First-principles data

Crystal & Case & Method & Remark & Surface energy (mean of both faces, relative to the equally strained crystal and free H2O at 0 K) [J/m2] & Energy relative to the bulk monoclinic (P21/c) phase without strain and free H2O at 0 K [meV per cation] & Energy of the equally strained crystal that it was cut from relative to the bulk monoclinic (P21/c) phase without strain [meV per cation] \\
\hline
unsupported (011) nanosheet comprising 8 cationic layers of orthorhombic Pca21-HfO$_2$ & polar axis: c, biaxial strain: +3%, adsorbates per 39 Å² cell: 1 OH⁻ (positive face) + 1 H⁺ (negative face) & LDA on r²SCAN+rVV10 geometries & not checked against measurements & 1.32 & 559.3 & 152.2 \\